With rVV10, we obtain for LuSbBr6 in C2 (remark: doubtful) a mean electron mass of 1.01 electron masses.

With HSEsol, we obtain for TiRu<sub>4</sub>Zn<sub>2</sub>Ge in P4/mmm a calculated band gap of 0.00 eV.

Calculations on TbY<sub>2</sub>AuZn<sub>2</sub> in P-3m1 with HSE12 yield a volume of 23.3 Å³ per atom.

With r2SCAN+SOC, we obtain for InGa3P3As in R3m a volume of 22.2 Å³ per atom.

With r2SCAN meta-GGA, we obtain for ZnSnBi<sub>2</sub> in I-42d (-1.5% uniaxial strain along [001]) a calculated band gap of 0.00 eV.

With PBEsol+D3, we obtain for MgGa<sub>2</sub>SnN<sub>4</sub> in Pmm2 a calculated band gap of 0.49 eV.

Calculations on Rb<sub>2</sub>MgCdAs<sub>2</sub> in P-4m2 with DFT (PBEsol) yield an energy of formation of -0.55 eV per atom.

Calculations on In<sub>4</sub>AsSb<sub>3</sub> in I-42m with HSE06 hybrid DFT yield an energy of formation of -0.25 eV per atom.